Computed values

[DFT-HSE06] GaN, pair made of phosphorus at the nitrogen position and iron at the gallium position, charge 0, spin 5/2, about C3v symmetry, nucleus: Ga with 4 N at 1.94 to 1.96 Å, 3.22 Å from the atom with the most spin, mean of 6 alike (remark: the isotropic part lacks core polarization): isotropic ⁶⁹Ga hyperfine coupling a = 7.41 MHz, axial ⁶⁹Ga hyperfine coupling b (A∥ = a + 2b) = 0.97 MHz
[r2SCAN on HSE06 geometries] monoclinic Ga2O3, pair made of calcium at the gallium position and aluminum at the gallium position, charge 0, spin 1/2, on the Ga site with 6 O at a mean 2.00 Å and the Ga site with 6 O at a mean 2.00 Å, about C1 symmetry, nucleus: Ga with 4 O at 1.79 to 1.88 Å, 3.37 Å from the atom with the most spin (remark: the isotropic part lacks core polarization; in a test radical the isotropic part was over 25% off the all-electron value): isotropic ⁶⁹Ga hyperfine coupling a = -13.5 MHz, axial ⁶⁹Ga hyperfine coupling b (A∥ = a + 2b) = 0.57 MHz